Calculated properties

GGA-PBEsol predicts that Pb4Cd4Se2Te3S3 (space group Pm) (remark: doubtful: the result may have an error that comes from the set-up or the analysis) has a mean first-shell distance at the Cd site of 2.940 Å.